Simulation summary

With r²SCAN, we obtain for MnMoP [Pnma, No. 62] a net moment of 0.00 μB/atom.
With r²SCAN+rVV10, we obtain for scrutinyite-type tin dioxide a net moment of 0.00 μB/atom.
Calculations on O7P3 [Cc, No. 9] with r²SCAN+rVV10 yield a net moment of 0.00 μB/atom.
Calculations on SrMn(CO3)2 [P21] with r²SCAN+U yield a net moment of 0.00 μB/atom.